First-principles data

Compound, System, Theory, Remark, Result
amorphous InGaO_x (In/Ga = 1/5), "Ga atom (with a share of the trapped electrons; neighbours O at 1.88, 1.97 and 2.02 Å; H at 1.71 Å; nearest metal In at 2.59 Å; 1.71 Å from the defect) at an O vacancy holding one H (charge -1; as H on metal; the missing O was bonded to 3 Ga; nearest metals Ga at 1.8 Å, Ga at 1.9 Å, Ga at 2.2 Å, Ga at 3.3 Å and Ga at 3.9 Å)", r2SCAN ΔSCF, "not checked against measurements; a learned potential made the glass; metals trap two of the electrons, and in HSE06 such forms are almost never as stable as charge +1; without the cell's charged background, about 0.2 eV higher per unit of positive charge", Ga 2p core-level shift (CLS) from the mean Ga binding energy in the pristine film -0.48 eV
gaseous MoCl3(NH2), name: amidotrichloromolybdenum, ωB97M-V//ωB97X-D3(BJ), not checked against measurements, vertical ionisation energy (VIE) 8.47 eV; adiabatic ionisation energy 8.15 eV; vertical electron affinity EA_v 1.63 eV; EA_ad 2.51 eV; anion vertical detachment energy 3.44 eV